At the HSE06 ΔSCF on r2SCAN+rVV10 geometries level, a C atom (in CH2O2; bonded to H and 2 O, and to C of the surface) of reacted HCOOH (turned into C2H5O2 (with CH3 from the slab, on Si)) on amorphous SiO2 surface with Si-CH3 species at an areal density of 4.1 nm⁻² (surface coverage 0.69 nm⁻²) (remark: not checked against measurements; one small patch, and a learned potential made the glass; other products may be lower) shows a C 1s core-level binding energy shift ΔE_B referenced to C coordinated by H and 2 O in the free HCOOH molecule of -2.58 eV. At the PBEsol ΔSCF on r2SCAN+rVV10 geometries level, a C atom (in C10H31N5Ta, which has no bond to the surface; bonded to 3 H and N; one of 10 alike) of reacted Ta(NMe2)5 (turned into C10H31N5Ta (with H from the slab, with no bond to the surface)) on H-covered Ru(0001) (θ = 1 ML, fcc sites) (surface coverage 0.99 nm⁻²) (remark: not checked against measurements; other products may be lower; the hole is probably overscreened in this small cell; a charge-transfer final state, so the main line may lie higher) shows a C 1s BE shift (adsorbate-free surface WF added, ref. C bonded to 3 H and N in PDMAT gas) of 0.66 eV. According to HSE06 ΔSCF on r2SCAN+rVV10 geometries, a C atom (bonded to 2 H and 2 C) of intact adsorbed Si(nPr)(OMe)3 on HfO2(-111) (monoclinic, hydroxylated, 2.3 terminal OH nm⁻² + 2.3 bridging OH nm⁻²) (surface coverage 0.76 nm⁻²) (remark: not checked against measurements) has a core-level C 1s binding-energy shift (relative to C bonded to 2 H and 2 C in gaseous Si(nPr)(OMe)3) of -1.23 eV. At the RPBE ΔSCF on r2SCAN+rVV10 geometries level, a C atom (bonded to H, 2 C and Pt; one of 3 alike) of intact adsorbed Pt(MeCp)Me3 on Ir(111)-(2×2) with 0.25 ML of O in fcc sites (surface coverage 0.98 nm⁻²) (remark: not checked against measurements) shows a core-level C 1s binding-energy shift (relative to C bonded to H, 2 C and Pt in gaseous Pt(MeCp)Me3, 1.42, 1.43 and 2.33 Å from its heavy neighbours, after adding the adsorbate-free surface's work function) of 0.01 eV. According to PBEsol ΔSCF on r2SCAN+rVV10 geometries, a C atom (bonded to 3 H and C) of intact adsorbed BuOH on uncovered (110) face of molybdenum (surface coverage 0.89 nm⁻²) (remark: not checked against measurements; the hole is probably overscreened in this small cell) has a core-level C 1s binding-energy shift (relative to C bonded to 3 H and C in gaseous BuOH, after adding the adsorbate-free surface's work function) of -0.94 eV. At the r2SCAN ΔSCF on r2SCAN+rVV10 geometries level, a C atom (in C11H21O2; bonded to H, O and 2 C) of reacted 2,2,6,6-tetramethyl-3,5-heptanedione (enol) (turned into C11H21O2 (with H from the slab, on Si)) on silicon (100) surface in the 2×1 reconstruction with one hydrogen atom bonded to each dimer atom (surface coverage 0.42 nm⁻²) (remark: not checked against measurements; other products may be lower) shows a core-level C 1s binding-energy shift (relative to C bonded to O and 2 C in gaseous Hthd, 1.25, 1.43 and 1.53 Å from its heavy neighbours) of -1.53 eV, an initial-state part of the C 1s shift (relative to C bonded to O and 2 C in gaseous Hthd, 1.25, 1.43 and 1.53 Å from its heavy neighbours) of -0.24 eV and a final-state (screening) part of the C 1s shift (relative to C bonded to O and 2 C in gaseous Hthd, 1.25, 1.43 and 1.53 Å from its heavy neighbours) of -1.29 eV. At the PBEsol ΔSCF on r2SCAN+rVV10 geometries level, a C atom (bonded to H, 2 C and Ru; one of 10 alike) of intact adsorbed RuCp2 on bare alpha-Al2O3 (0001) (surface coverage 0.73 nm⁻²) (remark: not checked against measurements) shows a core-level C 1s binding-energy shift (relative to C bonded to H, 2 C and Ru in gaseous RuCp2) of 0.22 eV.